First-principles data

CuZr6Te2 (P-62m) by GGA-PBEsol => bulk modulus 123 GPa
Ta3NbSe3S3 (Pm) by GGA-PBEsol => bulk modulus 96 GPa
Al9Pt3Ir3W5Mo4 (P1) by PET-OMAD-S (machine-learned potential) => bulk modulus 218 GPa
ZnMgBe2Ge4N8 (Pm) by SevenNet-0 (machine-learned potential) => bulk modulus 168 GPa
Ga2Ag5Ba (Immm) by PET-OMAD-S (machine-learned potential) => bulk modulus 66 GPa
GaZn3YLa3 (R3m) by GGA-PBEsol => bulk modulus 56 GPa
CuTiB (Cmcm) by PET-OMAD-S (machine-learned potential) => bulk modulus 174 GPa
PdCs2Se2 (Pbam) by HISS => bulk modulus 29 GPa
Ir2Hf2Ca (I4/mmm) by GGA-PBEsol => bulk modulus 132 GPa
Co2ZrY (P4/mmm) by PET-OMat-S (machine-learned potential) => bulk modulus 105 GPa
Ti4C3Bi (P63/mmc) by GGA-PBEsol => bulk modulus 172 GPa
RbNbI2Cl4 (P-1) by GGA-PBEsol => bulk modulus 8 GPa
CuNi5Co4 (Cm) by EAM (force field) => bulk modulus 167 GPa
AlGa3P3Sb (R3m) by MACE-MPA-0 (machine-learned potential) => bulk modulus 72 GPa
BiMg2Ba2SbH2 (P2_1/m) by PET-OMAD-S (machine-learned potential) => bulk modulus 31 GPa
In4Cr2SeS7 (Cm) by PET-OMat-S (machine-learned potential) => bulk modulus 54 GPa
ZnPb3STe2Se (Pm) by GGA-PBEsol => bulk modulus 32 GPa
Cr2Hf2C3 (R3m) by SevenNet-l3i5 (machine-learned potential) (remark: doubtful: it relaxed to a cell whose proportions differ from the given one's by over 8%) => bulk modulus 226 GPa
Ca3PClBr2 (P4/mmm) by WC => bulk modulus 41 GPa
MgPd7Sb2As2 (C2/m) by GGA-PBEsol (remark: doubtful: it relaxed to a cell whose proportions differ from the given one's by over 8%) => bulk modulus 115 GPa
InMg2AsN4 (Pmn2_1) by PET-OMat-S (machine-learned potential) => bulk modulus 126 GPa
Zn4CuHf5 (P4/mmm) by MACE-MPA-0 (machine-learned potential) => bulk modulus 110 GPa
Y3PTe2 (P-3m1) by GGA-PBEsol => bulk modulus 74 GPa
B5P2AsSb2 (C2) by GGA-PBEsol => bulk modulus 135 GPa
Bi6Y5La (C2/m) by GGA-PBEsol => bulk modulus 58 GPa
ZnFe2Ba3O9 (P-3m1) by SevenNet-0 (machine-learned potential) => bulk modulus 117 GPa
AuHf4GeN2 (P-6m2) by GGA-PBEsol => bulk modulus 188 GPa
CrHf2N3 (I4/mmm) by GGA-PBEsol => bulk modulus 248 GPa
Sr2KCsSTe2 (Cm) by GGA-PBEsol => bulk modulus 18 GPa
Co2Sc2Si (Immm) by GGA-PBEsol => bulk modulus 141 GPa
Co5Si (P4/mmm) by GGA-PBEsol => bulk modulus 239 GPa
Ni2Pd2Pt4Fe11Mn (I4mm) by PET-OMat-S (machine-learned potential) => bulk modulus 154 GPa